DFT results

HSE06 hybrid DFT gives MgAg2SiSe4 (I-4) a calculated E_g of 2.2 eV.